## ReS₄W, nanosheet, biaxial strain ε∥ = +2%
MS2 results
calculated band-gap energy: 0.0 eV

## SnGe3S2Se2 [Pm]
HSE06@PBE results
calculated band-gap energy: 1.2 eV

## ordered WSe₁.₇₅S₀.₂₅ [Cm, no. 8], (001)-plane biaxial strain: -3%
PBE results
hole conductivity effective mass (directional harmonic mean): 0.731 m_0

## Cu2FeH6 [Fm-3m]
PBE results
D_calc: 5.457 g/cm³
mean distance to the closest neighbouring atom: 1.705 Å
a-axis length: 6.127 Å
mean distance d_avg of the 12 nearest atoms from the Cu site: 2.167 Å

## Ge₂Pd₂Th [I4/mmm, no. 139]
PBEsol results
elastic constant C33: 210.4 GPa
elastic constant C44: 63.68 GPa
Poisson's ratio from the Hill-averaged bulk and shear moduli: 0.343
longitudinal acoustic velocity (polycrystalline average): 4.477 km/s
S-wave velocity of the polycrystalline material: 2.189 km/s
Debye characteristic temperature from elastic data: 276.9 K

## Ag₂NiSn [F4̄3m, no. 216], -1% axial strain in the [001] direction
PBEsol results
mean density of states in a window of roughly ±0.2 eV centred on EF: 0.416 states/eV per atom
Fermi-surface average of vF: 8.024 10⁵ m/s
elastic strain energy: 0.261 meV per atom
axial stress under uniaxial loading (tensile positive): -0.253 GPa

## ordered MoS₁.₅Se₀.₅ [P3m1, no. 156], -2% axial strain in the [0001] direction
PBE0@PBE results
calculated smallest direct gap: 2.444 eV

## BiSbSeTe2 [Pm], +3% shear strain between [010] and [100]
HSE06@PBE results
remark: doubtful: the gap is so narrow that the bands may be crossed or inverted
calculated band-gap energy: 0.1 eV

## CNZr₂ [P4/mmm, no. 123], +2.25% axial strain in the [100] direction
LDA results
density of states at the Fermi level: 0.244 states/eV per atom
Fermi-surface average of vF: 7.935 10⁵ m/s
elastic strain energy: 7.736 meV per atom
axial stress under uniaxial loading (tensile positive): 9.194 GPa

## ordered Hf₀.₅Ti₀.₅S₂ [P3̄m1, no. 164], +1.2% axial strain in the [0001] direction
optB88-vdW results
softest optical mode frequency at q = 0 (negative if unstable): -67.60 cm^-1

## chalcopyrite AlCuSe₂
PBE results
heat of formation: -0.6 eV/atom

## ordered Ga₀.₅Al₀.₅P [P4̄m2, no. 115], with the lattice vectors of GaAlAs₂
LDA results
ε(0): 13